Calculated properties

Calculations on the reaction Ru(tmm)(CO)3 → Ru(tmm)(CO)2* + CO (Ru(tmm)(CO)3 = tricarbonyl(trimethylenemethane)ruthenium) at a full inhibitor layer of methanesulfonic acid (bound by MeSO3H + OH* → CH3SO3* + H2O; 3.4 per nm²) on amorphous SiO2 with 4.1 OH per nm² (1.45 nm² cell) with optB88-vdW//r2SCAN+rVV10 (remark: not checked against measurements; from a constrained structure, not a true saddle; one patch of a glass that a learned potential made; the constraint may raise the top; the slab has a lower form) yield an apparent activation energy relative to the separated reactants of 2.40 eV, an Ea from the adsorbed state of 3.23 eV and a change in transition-state energy due to the inhibitor (inhibited − uninhibited, most favorable site on each) of 1.69 eV.

Calculations on the reaction AlMe2(OiPr) → AlC4H10O* + CH3* (AlMe2(OiPr) = isopropoxodimethylaluminium) at a full inhibitor layer of butanethiol (bound by BuSH → C4H9* + S* + ½ H2; 2.7 per nm²) on bare W(110) (1.48 nm² cell) with optB88-vdW//r2SCAN+rVV10 (remark: not checked against measurements; the inhibitors move aside, over an unknown barrier; the top may be a constrained point on the way into the layer) yield an apparent activation energy relative to the separated reactants of -0.28 eV and a change in transition-state energy due to the inhibitor (inhibited − uninhibited, most favorable site on each) of 2.26 eV.

Calculations on the reaction [C2H5O]* + Ru(tmm)(CO)3 → [C2H5O]Ru(tmm)(CO)2* + CO (Ru(tmm)(CO)3 = tricarbonyl(trimethylenemethane)ruthenium) at a full inhibitor layer of ethanol (bound by EtOH + OH* → C2H5O* + H2O; 5.4 per nm²) on amorphous Al₂O₃ with 7.2 OH per 100 Å² of surface (surface cell area 1.11 nm²) with ωB97M-V//r2SCAN+rVV10 (remark: not checked against measurements; one patch of a glass that a learned potential made; the slab has a lower form) yield an apparent activation energy relative to the separated reactants of 1.30 eV, an Ea from the adsorbed state of 1.95 eV, a reaction energy from the separated reactants to the adsorbed products of 1.07 eV and an energy of the separated products relative to the separated reactants of 1.08 eV.

Calculations on the reaction HfCp(NMe2)3 → C11H22HfN3* + H* (by C-H scission; HfCp(NMe2)3 = (cyclopentadienyl)tris(dimethylamido)hafnium) at a full inhibitor layer of HCOOH (bound by HCOOH → CHO2* + ½ H2; 7.6 per nm²) on Ru(0001) (clean surface) (surface cell area 1.57 nm²) with r2SCAN+rVV10 (remark: not checked against measurements; an unconfirmed saddle; the inhibitors move aside, over an unknown barrier) yield an apparent activation energy relative to the separated reactants of 0.05 eV, an Ea from the adsorbed state of 1.17 eV and a change in transition-state energy due to the inhibitor (inhibited − uninhibited, most favorable site on each) of 3.10 eV.